compound & system & method & remark & nitrogen 1s ionisation energy referred to the adsorbate-free surface's vacuum level after calibration against a single measured line [eV] \\
\hline
bare a-InGaZnO4 & N atom (bonded to 3 H, and to Zn of the surface; donating an H bond to O) of intact adsorbed NH3, coverage 0.86 per nm² & PBEsol ΔSCF on r²SCAN+rVV10 geometries & its lab check passed, but had no case like this; one small patch, and a learned potential made the glass & 406.52 \\